low quartz (SiO2), boron incorporated on the silicon sublattice, charge 0, spin 1/2, about C1 symmetry, nucleus: B with 3 O at 1.37 Å, part of the defect, 2.39 Å from the atom with the most spin by PBEsol on HSE06 geometries → isotropic ¹¹B hyperfine coupling a -1.06 MHz, axial ¹¹B hyperfine coupling b (A∥ = a + 2b) 1.08 MHz, quadrupole coupling eQVzz/h of ¹¹B 3.04 MHz, net spin on the atom (in its Voronoi cell) -0.003 electrons